DFT results

4-atom Cu cluster on bare bixbyite In2O3(111), lowest-energy structure found, unreacted with the surface by PBEsol (remark: the same calculation in r2SCAN+rVV10 missed its lab check; rests on an intact structure that is metastable against reacting with the surface) → ΔE of fission into supported clusters of size 2 and 2 1.52 eV
4-atom ruthenium nucleus on the surface of monolayer WS₂, lowest-energy structure found, unreacted with the surface by rev-vdW-DF2 (remark: the same calculation in r2SCAN+rVV10 missed its lab check; rests on an intact structure that is metastable against reacting with the surface) → ΔE of fission into supported clusters of size 2 and 2 3.24 eV